Computed values

With LAK on r2SCAN geometries, we obtain for Mg-substituted cubic BN (F-43m) ([Mg] = 1.3×10²¹ cm⁻³, 1.56% of B sites) (neutral dopants in a periodic supercell, undoped r2SCAN lattice parameters, without SOC) (remark: not checked against measurements; its carriers are neither clearly free nor bound; the valence band edge is ill-defined) a calculated average minority-spin in-gap impurity band energy relative to the VBM of 0.18 eV, a calculated lower edge of the spin-down (minority) in-gap impurity band relative to EV of 0.10 eV, a calculated E_top − E_VBM of the minority-spin in-gap impurity band of 0.29 eV, an occupancy of the minority-spin in-gap impurity band of 51 %, a degree of localisation on Mg of the minority-spin impurity band in the gap of 4 % and a proportion of the impurity-induced minority-spin gap states on the magnesium atom's nearest neighbours of 39 %.
With TASK on r2SCAN geometries, we obtain for MgZnO2 (Pmc21) with W on 6.25% of the Zn sites (1.3×10²¹ cm⁻³) (ordered alloy, periodic array of neutral dopants, at the undoped r2SCAN lattice, site symmetry 1, no spin-orbit coupling) (remark: not checked against measurements; another form is close in energy, and other methods may prefer it) a calculated average minority-spin in-gap impurity band energy relative to the VBM of 2.48 eV, a calculated lower edge of the spin-down (minority) in-gap impurity band relative to EV of 2.33 eV, a calculated E_top − E_VBM of the minority-spin in-gap impurity band of 2.52 eV, an occupancy of the minority-spin in-gap impurity band of 100 %, a degree of localisation on W of the minority-spin impurity band in the gap of 25 % and a proportion of the impurity-induced minority-spin gap states on the tungsten atom's nearest neighbours of 16 %.
With TASK on r2SCAN geometries, we obtain for β-Ga2O3 (C2/m) with Pb on 1.67% of the Ga sites (6.3×10²⁰ cm⁻³) (periodic array of neutral dopants, site beside 6 O, at the undoped r2SCAN lattice, site symmetry m, no spin-orbit coupling) (remark: not checked against measurements; another form is close in energy, and other methods may prefer it) a calculated average minority-spin in-gap impurity band energy relative to the VBM of 3.11 eV, a calculated lower edge of the spin-down (minority) in-gap impurity band relative to EV of 3.02 eV, a calculated E_top − E_VBM of the minority-spin in-gap impurity band of 3.13 eV, an occupancy of the minority-spin in-gap impurity band of 0.0 %, a degree of localisation on Pb of the minority-spin impurity band in the gap of 40 % and a proportion of the impurity-induced minority-spin gap states on the lead atom's nearest neighbours of 48 %.
With TASK on r2SCAN geometries, we obtain for F-43m BAs containing 5.7×10²⁰ cm⁻³ of O_As defects (1.56% of As sites) (periodically arranged neutral dopants, cell fixed to the undoped r2SCAN one, site point group mm2, spin-orbit interaction omitted) (remark: not checked against measurements; another form is close in energy, and other methods may prefer it) a calculated average minority-spin in-gap impurity band energy relative to the VBM of 1.47 eV, a calculated lower edge of the spin-down (minority) in-gap impurity band relative to EV of 1.22 eV, a calculated E_top − E_VBM of the minority-spin in-gap impurity band of 1.60 eV, an occupancy of the minority-spin in-gap impurity band of 0.0 %, a degree of localisation on O of the minority-spin impurity band in the gap of 4 % and a proportion of the impurity-induced minority-spin gap states on the oxygen atom's nearest neighbours of 36 %.